Y3ScAl8(0001) in R3m, top layer Y, then Al and Sc by r²SCAN → work function 3.13 eV